First-principles data

Task: estimate the DFT-HSE06 result for Tl2PdBrF3 in Amm2.
Answer: calculated least direct gap 2.74 eV

Task: estimate the HSEsol result for GaSbO4 in I41md.
Answer: calculated least direct gap 3.09 eV, calculated band gap with spin-orbit coupling 3.10 eV, density 6.74 g/cm³ and energy above competing phases -108 meV/atom
Experimentally, GaSbO4 (rutile, P42/mnm) has a density of 6.54 g/cm³.

Task: estimate the DFT-HSE06 result for TlOH in P-3m1.
Answer: calculated least direct gap 2.73 eV

Q: What does DFT-HSE06 give for ScCrO3 in R3c?
A: The calculated least direct gap is 4.63 eV.

Task: estimate the DFT-HSE06 result for BeSiO3 in Ibam.
Answer: calculated least direct gap 7.73 eV

Task: estimate the HSEsol result for RaCd2As2 in I4/mmm.
Answer: calculated least direct gap 0.53 eV, calculated band gap with spin-orbit coupling 0.44 eV, density 7.55 g/cm³ and energy above competing phases 22 meV/atom

Task: estimate the DFT-HSE06 result for SrAgSeF in P4/nmm.
Answer: calculated least direct gap 2.02 eV, density 5.98 g/cm³ and energy above competing phases -9 meV/atom

Task: estimate the r²SCAN+rVV10 result for RuVF6 in R-3.
Answer: calculated least direct gap 0.45 eV